Computed values

At the r2SCAN ΔSCF on r2SCAN+rVV10 geometries level, an S atom (in F3S; bonded to 3 F, and to Ru of the surface) of reacted SF6 (split into F3S (on Ru), 2 × F (on Al and Ru) and F (on Al)) on clean (110) surface of RuAl (at a coverage of 1.00/nm²) (remark: its lab check passed, but had no case like this; other products may be lower) shows a S 2p3/2 binding energy (referenced to the Fermi level, calibrated to one measured line) of 167.06 eV.
According to r2SCAN ΔSCF on r2SCAN+rVV10 geometries, an S atom (in C2H5S; bonded to C, and to Ga of the surface) of reacted EtSH (split into C2H5S (on Ga) and H (on N)) on bare GaN(10-10) (coverage 1.01 per nm²) (remark: its lab check passed, but had no case like this; other products may be lower) has a binding energy E_b of the sulfur 2p3/2 level with respect to the vacuum level of the surface without adsorbates (calibrated to one measured line) of 166.51 eV.
At the RPBE ΔSCF on r2SCAN+rVV10 geometries level, an S atom (in F3S; bonded to 3 F, and to Ru of the surface) of reacted SF4 (split into F3S (on Ru) and F (on Ru)) on (2×2)-O/Ru(0001) (0.25 ML, hcp hollow) (at a coverage of 0.99/nm²) (remark: its lab check passed, but had no case like this; other products may be lower) shows a S 2p3/2 binding energy (referenced to the Fermi level, calibrated to one measured line) of 166.98 eV.
According to HSE06 ΔSCF on r2SCAN+rVV10 geometries, an S atom (in a molecule with no bond to the surface; bonded to H and C; accepting 2 H bonds from O) of intact adsorbed BuSH on amorphous SiO₂ bearing 4.1 OH groups per square nanometer (at a coverage of 0.69/nm²) (remark: its lab check passed, but had no case like this; one small patch, and a learned potential made the glass; the surface is metastable, as it has a lower form) has a binding energy E_b of the sulfur 2p3/2 level with respect to the vacuum level of the surface without adsorbates (calibrated to one measured line) of 169.59 eV.
At the HSE06 ΔSCF on r2SCAN+rVV10 geometries level, an S atom (in C2H5S; bonded to C, and to 2 Zn of the surface) of reacted EtSH (split into C2H5S (on Zn) and H (on O)) on bare a-InGaZnO₄ (at a coverage of 0.86/nm²) (remark: its lab check passed, but had no case like this; one small patch, and a learned potential made the glass; other products may be lower) shows a binding energy E_b of the sulfur 2p3/2 level with respect to the vacuum level of the surface without adsorbates (calibrated to one measured line) of 168.20 eV.
At the r2SCAN ΔSCF on r2SCAN+rVV10 geometries level, an S atom (bonded to 3 O and C) of intact adsorbed MeSO3H on Mo(110)-(2×1)-O (θ = 1/2, 3-fold hollow sites) (at a coverage of 0.89/nm²) (remark: its lab check passed, but had no case like this; at best metastable, as a reacted form is lower) shows a S 2p3/2 binding energy (referenced to the Fermi level, calibrated to one measured line) of 168.64 eV.
According to PBEsol ΔSCF on r2SCAN+rVV10 geometries, an S atom (in CH3O3S; bonded to 3 O and C) of the adsorbed product of the step OH* + MeSO3H → O3SMe* + H2O on hydroxylated monoclinic ZrO₂(1̄11) surface (4.5 bridging OH/nm²) (at a coverage of 0.75/nm²) (remark: its lab check passed, but had no case like this; the product may have lower forms) has a binding energy E_b of the sulfur 2p3/2 level with respect to the vacuum level of the surface without adsorbates (calibrated to one measured line) of 173.20 eV.
According to PBEsol ΔSCF on r2SCAN+rVV10 geometries, a surface S atom (bonded to H and Zn; accepting 2 H bonds from S, donating an H bond to S; level with the surface's top heavy atom; one of 2 alike) of zinc-blende ZnS(110), with one H2S for each top Zn, a third of them split into SH and H (remark: its lab check passed, but had no case like this; the surface is metastable, as it has a lower form) has a S 2p3/2 core ionization energy (vacuum-level reference, calibrated using one measured peak) of 166.57 eV and a S 2p3/2 relative binding energy (substrate line set to zero) of 0.09 eV.
According to HSE06 ΔSCF on r2SCAN+rVV10 geometries, an S atom (in C2H5S; bonded to C, and to In of the surface; accepting 2 H bonds from O) of reacted EtSH (split into C2H5S (on In) and H (on O)) on hydroxylated bixbyite In2O3(111), with 3.4 bridging OH per nm² (coverage 0.56 per nm²) (remark: its lab check passed, but had no case like this; other products may be lower) has a binding energy E_b of the sulfur 2p3/2 level with respect to the vacuum level of the surface without adsorbates (calibrated to one measured line) of 165.90 eV.
At the r2SCAN ΔSCF on r2SCAN+rVV10 geometries level, an S atom (bonded to 3 Co of the surface) of reacted H2S (split into S (on Co) and 2 × H (on Co)) on bare Co(0001) surface (at a coverage of 1.19/nm²) (remark: other products may be lower) shows a S 2p3/2 binding energy (referenced to the Fermi level, calibrated to one measured line) of 160.80 eV.
According to PBEsol ΔSCF on r2SCAN+rVV10 geometries, an S atom (in CH3S; bonded to C, and to 2 Cu of the surface; one of 2 alike) of reacted Me2S2 (split into 2 × CH3S (on Cu)) on bare Cu(111) surface (at a coverage of 1.14/nm²) (remark: its lab check passed, but had no case like this; other products may be lower) has a S 2p3/2 binding energy (referenced to the Fermi level, calibrated to one measured line) of 161.87 eV.
At the HSE06 ΔSCF on r2SCAN+rVV10 geometries level, an S atom (bonded to 3 O and C) of gaseous methanesulfonic acid (MeSO3H) (isolated-molecule calculation) shows a S 2p3/2 core ionization energy (vacuum-level reference, calibrated using one measured peak) of 175.07 eV and a S 2p3/2 binding energy shift relative to S bonded to 2 H in gas-phase H₂S of 4.87 eV.
According to PBEsol ΔSCF on r2SCAN+rVV10 geometries, an S atom (bonded to H and C, and to Ni of the surface) of intact adsorbed BuSH on clean (110) surface of NiAl (at a coverage of 1.08/nm²) (remark: its lab check passed, but had no case like this) has a S 2p3/2 binding energy (referenced to the Fermi level, calibrated to one measured line) of 163.62 eV.